First-principles data

Task: estimate the PBEsol result for ordered CdS0.5Se0.5 in Pmn21, no. 31.
Answer: average volume per atom 26.3 Å3/atom

Task: estimate the MS-B86bl result for BaY in P63/mmc.
Answer: average volume per atom 43.4 Å3/atom

Q: What does r2SCAN give for Zn3BeTe4 in R3m, no. 160?
A: The average volume per atom is 27.1 Å3/atom.

Task: estimate the r2SCAN result for TiSi in P4/mmm, no. 123.
Answer: average volume per atom 14.3 Å3/atom